Formula; Symmetry; Case; Theory; Remark; Enthalpy of formation [eV per atom]; measured
monoclinic Ga4PAs2Sb; Cm; -; DFT-PBE; -; -0.29; -
monoclinic TiLi4CO6; C2; -; r2SCAN+rVV10; -; -2.37; -
cubic sodium scandium iodide (Na3ScI6); Fm-3m; -; DFT-PBE; -; -1.23; -
tetragonal WGeSi; P4/mmm; -; DFT-PBE; doubtful: it includes the strain energy of another functional's geometry; -0.10; -
Ni3AgCu2Sn2; Pmm2; -; revPBE; -; 0.04; -
monoclinic indium aluminum arsenide (In3Al5As8); Cm; -; DFT (r2SCAN); doubtful: it includes the strain energy of another functional's geometry; -0.53; -
niobium tin sulfide (NbSnS4); -; 2D slab; PET-MAD-S 1.6 (machine-learned potential); -; -0.62; -
cubic gold palladium germanide (AuPd2Ge); Fm-3m; -; DFT-PBE; -; -0.22; -
trigonal Al3In3N5P; P3m1; -; DFT-PBE; -; -0.39; -
tetragonal SrCd2Ag intermetallic; P4/mmm; -; PBE+D3(BJ); doubtful: it includes the strain energy of another functional's geometry; -0.15; -
rhombohedral Pt3IrAl4 intermetallic; R3; -; DFT-PBE; doubtful: it includes the strain energy of another functional's geometry; -0.93; -
hexagonal Au2CdInSn intermetallic; P-6m2; -; PBE+D3(BJ); -; -0.16; -
trigonal Al4N3P; P3m1; -; PBE+D3(BJ); doubtful: the cell may not be fully relaxed; -0.64; -
InBNSb; P3m1; -; MACE-MPA-0 (machine-learned potential); -; 0.12; -
monoclinic zirconium titanium tin telluride (ZrTiSn2Te8); P2/m; -; MACE-MPA-0 (machine-learned potential); doubtful: it includes the strain energy of another functional's geometry; -0.44; -
PdAuIn4Sb4; C222; -; MACE-MPA-0 (machine-learned potential); -; -0.12; -
trigonal Sc3C2F; P-3m1; -; WC; -; -1.38; -
YIn2N3; Immm; -; DFT-PBEsol; doubtful: it includes the strain energy of another functional's geometry; -0.53; -
triclinic yttrium scandium gallium nitride (YSc2GaN4); P1; -; PET-OMat-S (machine-learned potential); -; -1.37; -
orthorhombic niobium titanium silicide (NbTiSi2); Cmmm; -; DFT (r2SCAN); doubtful: it includes the strain energy of another functional's geometry; -0.42; -
cubic RbCsTeI6; F-43m; -; DFT-PBEsol; -; -1.03; -
monoclinic HfO2; P21/c; -; DFT-PBE; doubtful: it includes the strain energy of another functional's geometry; -3.55; formation enthalpy = -1144.7 kJ/mol (monoclinic, 298 K)
orthorhombic hafnium cobalt nickel silicide (Hf2CoNi3Si4); C222; -; SevenNet-0 (machine-learned potential); -; -0.78; -
AgFeH4; Cmmm; -; rev-vdW-DF2; -; 0.33; -